Task: estimate the VASP (HSE06 single points, Freysoldt) result for three-coordinate oxygen vacancy neighboring silicon in a 4.8 nm HfO2 film with a 3 nm SiO2 underlayer.
Answer: binding energy (BE) 0.929 eV, memory window width 4.70 V, log₁₀(t_ret/s) 5.66 and log10 of the erase time in seconds -0.694